Formula	Symmetry	System	Theory	Remark	Result
CdHgZn<sub>3</sub>Se<sub>5</sub>	Imm2	+3% equibiaxial strain in (001), other strain components zero	MACE-MPA-0+D3(BJ) (machine-learned potential)	-	energy relative to the unstrained cell 15.08 meV/atom; mean in-plane stress, positive in tension 2.978 GPa
CrIr<sub>3</sub>	P6<sub>3</sub>/mmc	uniaxial strain ε = +0.75% along [0001]	SevenNet-l3i5 (machine-learned potential)	-	energy relative to the unstrained cell 0.903 meV/atom; uniaxial stress, positive in tension 2.806 GPa
strontium orthovanadate	C2	-0.8% biaxial strain parallel to (001)	PET-OMAD-S+D3(BJ) (machine-learned potential)	-	energy relative to the unstrained cell 0.792 meV/atom; mean in-plane stress, positive in tension -1.192 GPa
K<sub>2</sub>Li<sub>2</sub>SrP<sub>2</sub>	R-3m	-2% biaxial strain parallel to (0001)	PET-MAD-S 1.6 (machine-learned potential)	-	energy relative to the unstrained cell 4.595 meV/atom; mean in-plane stress, positive in tension -1.179 GPa
Lu<sub>4</sub>ZrAg<sub>5</sub>	P4/mmm	strained +5.4% in shear between [001] and [110]	SevenNet-0 (machine-learned potential)	-	energy relative to the unstrained cell 4.718 meV/atom; shear stress 1.254 GPa
H<sub>2</sub>V<sub>2</sub>O<sub>5</sub>	C2/m	+2.4% equibiaxial strain in (001), other strain components zero	PET-OMat-S (machine-learned potential)	-	energy relative to the unstrained cell 10.30 meV/atom; mean in-plane stress, positive in tension 6.593 GPa
Mo<sub>3</sub>S<sub>4</sub>Te<sub>2</sub>	P3m1	-3% equibiaxial strain in (0001), other strain components zero	vdW-DF3-opt2	-	energy relative to the unstrained cell 29.17 meV/atom; mean in-plane stress, positive in tension -7.552 GPa
51R-silicon carbide	-	uniaxial strain ε = +1.2% along [0001]	Tersoff (force field)	-	energy relative to the unstrained cell 2.482 meV/atom; uniaxial stress, positive in tension 6.528 GPa
In2SnGeGa2Se6	Amm2	+2.25% biaxial strain in the (001) plane, other dimensions held	CHGNet 0.3.0 (machine-learned potential)	-	energy relative to the unstrained cell 7.806 meV/atom; mean in-plane stress, positive in tension 2.116 GPa
hexagonal diamond silicon	P6<sub>3</sub>/mmc	strained +1.5% in shear between [11-20] and [0001]	PBEsol	-	energy relative to the unstrained cell 0.667 meV/atom; shear stress 0.712 GPa
Sn<sub>3</sub>CGe<sub>2</sub>	P-4m2	uniaxial strain ε = -0.75% along [001]	PET-OMAD-S (machine-learned potential)	-	energy relative to the unstrained cell 0.304 meV/atom; uniaxial stress, positive in tension -0.515 GPa
Sc2C	P-3m1	-2.25% biaxial strain in the (0001) plane	CHGNet 0.3.0 (machine-learned potential)	-	energy relative to the unstrained cell 9.047 meV/atom; mean in-plane stress, positive in tension -3.592 GPa
LiAgAlInS<sub>4</sub>	I-4	strained +2.25% in shear between [001] and [100]	PET-OMat-S+D3(BJ) (machine-learned potential)	-	energy relative to the unstrained cell 0.869 meV/atom; shear stress 0.582 GPa
NbWRuNi<sub>5</sub>	Pmm2	-3% equibiaxial strain in (001), other strain components zero	PET-OMat-S (machine-learned potential)	-	energy relative to the unstrained cell 38.95 meV/atom; mean in-plane stress, positive in tension -17.59 GPa
MnCo2Al	Fm-3m	+0.8% biaxial strain in the (110) plane	MACE-MPA-0 (machine-learned potential)	-	energy relative to the unstrained cell 1.773 meV/atom; mean in-plane stress, positive in tension 2.981 GPa
Lu2Br5	P21/m	-3% uniaxial strain along [010]	r²SCAN+D3(BJ)	-	energy relative to the unstrained cell 5.457 meV/atom; uniaxial stress, positive in tension -2.131 GPa
Cu<sub>2</sub>ZnCdGa<sub>2</sub>S<sub>6</sub>	P1	+2.4% biaxial strain parallel to (001)	r2SCAN	doubtful: two programs disagree under PBEsol	energy relative to the unstrained cell 10.66 meV/atom
cobalt	P4<sub>1</sub>32	-3.6% biaxial strain parallel to (001)	MACE-MPA-0 (machine-learned potential)	-	energy relative to the unstrained cell 31.26 meV/atom; mean in-plane stress, positive in tension -13.10 GPa
β-tin(II) selenide	-	+1.5% biaxial strain parallel to (001)	rVV10	-	energy relative to the unstrained cell 2.191 meV/atom; mean in-plane stress, positive in tension 0.808 GPa
Hf<sub>2</sub>TiVO<sub>8</sub>	Pmm2	uniaxial strain ε = -1.6% along [010]	PET-OMat-S (machine-learned potential)	-	energy relative to the unstrained cell 2.509 meV/atom; uniaxial stress, positive in tension -3.690 GPa
CsH<sub>5</sub>P<sub>2</sub>O<sub>8</sub>	P-1	+3% biaxial strain parallel to (100)	PBEsol	-	energy relative to the unstrained cell 1.033 meV/atom; mean in-plane stress, positive in tension 0.663 GPa
Pb<sub>6</sub>S<sub>2</sub>SeTe<sub>3</sub>	Pmmm	+1.5% equibiaxial strain in (001), other strain components zero	PET-OMat-S (machine-learned potential)	-	energy relative to the unstrained cell 4.354 meV/atom; mean in-plane stress, positive in tension 1.398 GPa
Cu2GaAlS4	I-4	-1.5% uniaxial strain along [110]	SevenNet-0+D3(BJ) (machine-learned potential)	-	energy relative to the unstrained cell 1.034 meV/atom; uniaxial stress, positive in tension -1.220 GPa
Y<sub>2</sub>CuZn<sub>4</sub>Ga<sub>3</sub>	P-4m2	-1% biaxial strain parallel to (100)	SevenNet-0 (machine-learned potential)	-	energy relative to the unstrained cell 0.702 meV/atom; mean in-plane stress, positive in tension -0.653 GPa
UNi2Ge2	I4/mmm	+3% biaxial strain in the (100) plane	PET-OMat-S (machine-learned potential)	-	energy relative to the unstrained cell 14.11 meV/atom; mean in-plane stress, positive in tension 4.636 GPa
BaSrAg2Au2Sn2Se8	P2	+1% biaxial strain in the (001) plane	r2SCAN	-	energy relative to the unstrained cell 0.636 meV/atom; mean in-plane stress, positive in tension 0.369 GPa
AlN	Fm-3m	-3% uniaxial strain along [110]	MEAM (force field)	-	energy relative to the unstrained cell 13.93 meV/atom; uniaxial stress, positive in tension -17.95 GPa
Pt<sub>3</sub>Ag<sub>7</sub>	C2/m	+1.5% biaxial strain parallel to (001)	EAM (force field)	-	energy relative to the unstrained cell 4.067 meV/atom; mean in-plane stress, positive in tension 2.680 GPa
Sc<sub>4</sub>NiPt<sub>3</sub>Cu<sub>4</sub>Sn<sub>4</sub>	P-43m	+2% biaxial strain parallel to (001)	PBEsol	doubtful	energy relative to the unstrained cell 0.865 meV/atom
wurtzite-stannite copper zinc tin sulfide	-	+2.4% biaxial strain parallel to (010)	PBEsol	-	energy relative to the unstrained cell 8.823 meV/atom; mean in-plane stress, positive in tension 3.082 GPa
Fe<sub>5</sub>B<sub>2</sub>Si	I4/mcm	uniaxial strain ε = +0.8% along [100]	MACE-MPA-0 (machine-learned potential)	-	energy relative to the unstrained cell 0.448 meV/atom; uniaxial stress, positive in tension 1.882 GPa
K<sub>4</sub>WO<sub>5</sub>	I4	+1% biaxial strain parallel to (110)	Hartree-Fock	doubtful: the cells may differ in a second way, such as a distortion that only some of them made, so their differences needn't come from the stated change	energy relative to the unstrained cell -1.503 meV/atom; mean in-plane stress, positive in tension -0.347 GPa